First-principles data

## wurtzite aluminum antimonide in P63mc, no. 186, +2.25% biaxial strain in the (0001) plane, other dimensions held
AM05 results
computed minimum direct band gap: 0.782 eV
experiment: unstrained AlSb (F-43m): smallest direct gap = 2.22 eV (300 K)